First-principles data

near-interface H interstitial in HfO2/Ge(001), 3.9 Å into the Ge from interface 1, the upper (001) face of Ge against HfO2, bonded to 1 Ge at charge +1, bonded to 1 Ge at charge -1 by HSE (remark: one site in one model; a metastable level; its depth differs with its charge; this method missed its lab check) -> transition level above valence band of Ge (0/-1) 0.30 eV, transition level below conduction band of Ge (0/-1) 0.37 eV, transition level above valence band of amorphous HfO2 (0/-1) 2.14 eV, transition level below conduction band of amorphous HfO2 (0/-1) 3.42 eV
H-decorated regular Ge-Ge bond near the GeO2/Ge(001) interface, 1.1 Å into the Ge from interface 1 by r²SCAN (remark: one site in one model; one charge is only metastable; the passivant doesn't stay bonded at the defect; the defect moves or rebonds away from this site; includes a wider rearrangement of the stack; the same calculation in HSE06 missed its lab check) -> transition level above valence band of Ge (0/-1) -0.13 eV
an O vacancy near the interface of Al2O3 on Ge(001), 0.6 Å into the amorphous Al2O3 from interface 2, the lower (001) face of Ge against Al2O3, at a site bonded to 1 Al + 2 Ge by r²SCAN (remark: one site in one model; one charge is only metastable; includes a wider rearrangement of the stack; not converged with the cell's size; the same calculation in HSE06 missed its lab check) -> transition level above valence band of Ge (0/-2) 0.61 eV